Computed values

Calculations on TlYSe2 [P63/mmc] with DFT-PBEsol yield a V/N of 27.8 Å³/atom.
Calculations on NiCuO2 [C2/m] with DFT-r2SCAN (remark: doubtful) yield a V/N of 9.5 Å³/atom.